Simulation summary

the gas-phase reaction Ru(CO)4 → Ru(CO)3 + CO
functional: PBE0-D3(BJ)
initial-state Ru-C bond length for the ligand that is lost: 1.933 Å
summed Wiberg-Mayer bond order to the departing ligand: 0.86
inverse compliance constant of the breaking bond: 224 N/m
Bader fragment charge of the leaving ligand before dissociation: -0.14 e
non-ZPE-corrected dissociation energy to fragments in their unrelaxed geometries: 203 kJ mol⁻¹